DFT results

1. FeIn(AsO4)2 (space group I-4m2): HSE06 ε_∞ 4.10, refractive index (RI) 2.03, birefringence 0.167, below-gap reflectance 0.115, optical polarizability 16.7 Å³ per formula unit
2. Sb2Te5 (space group C2/m): r2SCAN+SOC (remark: The undoped crystal's own electrons and holes change the coefficient by 10 μV/K or more up to 10¹⁹ per cm³ at 600 K and up to 10¹⁹ at 900 K, and the second set's often at heavier doping and lower temperature too. Those values, of which some even have their sign reversed, hang on the gap, and on giving electrons and holes the same relaxation time. r2SCAN usually makes a gap too narrow. HSE06 gives these bands a gap of 0.49 eV) intrinsic thermopower along the most conductive direction at room temperature -228 uV/K, intrinsic thermopower along the most conductive direction at 600 K -142 uV/K, intrinsic thermopower along the most conductive direction at 900 K -105 uV/K, thermoelectric power of the undoped crystal along its second-best conducting axis at room temperature -79 uV/K, thermoelectric power of the undoped crystal along its second-best conducting axis at 600 K -62 uV/K, thermoelectric power of the undoped crystal along its second-best conducting axis at 900 K -71 uV/K
3. orthorhombic HfSnO₄ (space group Cmmm): r²SCAN NN Sn–O separation 2.06 angstrom, NN Hf–O separation 2.08 angstrom
4. alpha-BiB3O6 (space group C2): r²SCAN refractive index for light polarized along the b axis 1.756, refractive index n for polarisation along θ = 35° from z, φ = 0° from x 1.775, refractive index n for polarisation along θ = 55° from z, φ = 180° from x 1.922 [experiment: refractive index = 1.7854 (single crystal, middle principal value)]
5. monoclinic Sr₂Ti₄O₉F₂ (space group C2/m), at 300 K: r²SCAN lattice contribution to the thermal conductivity along a within one grain of size 100 nm 1.8 W/m-K, intragrain lattice thermal conductivity along b for a grain size of 100 nm 2.9 W/m-K, lattice contribution to the thermal conductivity along c within one grain of size 100 nm 1.9 W/m-K
6. monoclinic CuMgCoF₆ (space group C2/c), at 600 K: r2SCAN+U κ_lat (a axis) 2.3 W/m-K, κ_lat (b axis) 2.0 W/m-K, lattice thermal conductivity κ_l in the c direction 1.6 W/m-K
7. monoclinic Mg₂Mn(PO₄)₂ (space group P2₁/c), at 600 K: r2SCAN+U κ_lat (a axis) 3.1 W/m-K, κ_lat (b axis) 2.5 W/m-K, lattice thermal conductivity κ_l in the c direction 3.1 W/m-K
8. InSb: HSE06+SOC 300 K thermoelectric power (TEP) without doping -164 uV/K, 600 K thermoelectric power (TEP) without doping -101 uV/K, 900 K thermoelectric power (TEP) without doping -88 uV/K
9. orthorhombic Tl₂TeS₃ (space group Pnma), at 300 K: r2SCAN+rVV10 median mean free path (MFP) of heat-conducting phonons 14 nm, median phonon group velocity (heat-carrying modes) 1.2 km s⁻¹, median lifetime of the phonons responsible for heat conduction 11 ps
10. rhombohedral Sc₈N₅ (space group R-3m): r²SCAN computed bandgap 0.00 eV
11. tetragonal InSe (space group I4/mmm): r²SCAN (remark: has imaginary modes) maximum imaginary frequency in the phonon spectrum (given as negative) -48 cm^-1
12. monoclinic Cu₂Ga₂Se₃S (space group C2): r²SCAN (remark: signs depend on the cell's orientation) electro-optical coefficient r43 -2.51 pm/V, electro-optical coefficient r32 -2.46 pm/V, electro-optical coefficient r63 -2.23 pm/V, electro-optical coefficient r12 2.19 pm/V, electro-optical coefficient r52 -2.05 pm/V, electro-optical coefficient r41 -2.02 pm/V
13. monoclinic Mn(SeO₃)₂ (space group P2₁/c), at 300 K: r2SCAN+U frequency at which the normalised accumulated lattice thermal conductivity reaches 50% 54 cm^-1, frequency at which the normalised accumulated lattice thermal conductivity reaches 90% 133 cm^-1
14. CaGeO3 perovskite (space group Pnma), at 600 K: r²SCAN phonon thermal conductivity 4.7 W/m-K, isotope-pure lattice thermal conductivity (LTC) 4.7 W/m-K, κ_L at 100 nm grain size 4.0 W/m-K, lattice component of thermal diffusivity 1.3 mm²/s, C_V/V 3.71 MJ/(m³ K), anharmonic phonon line width in % of frequency (heat-capacity-weighted average) 4.9
15. In3AlAs4 (space group P-43m), holes: HSE06+SOC Seebeck coefficient S at room temperature and doping concentration 1e+18 cm⁻³ 479 uV/K, Seebeck coefficient S at room temperature and doping concentration 1e+19 cm⁻³ 285 uV/K, Seebeck coefficient S at room temperature and doping concentration 1e+20 cm⁻³ 120 uV/K, Seebeck coefficient S at room temperature and doping concentration 1e+21 cm⁻³ 42 uV/K
16. orthorhombic LaBiO₃ (space group Pnma), conduction electrons: r2SCAN+SOC Seebeck coefficient S at T = 600 K and doping concentration 1e+18 cm⁻³ -761 uV/K, Seebeck coefficient S at T = 600 K and doping concentration 1e+19 cm⁻³ -562 uV/K, Seebeck coefficient S at T = 600 K and doping concentration 1e+20 cm⁻³ -365 uV/K, Seebeck coefficient S at T = 600 K and doping concentration 1e+21 cm⁻³ -171 uV/K